Computed values

Crystal; Space group; Theory; Enthalpy of formation [eV/atom]
TaNi4Zn; F-43m; PBEsol; -0.25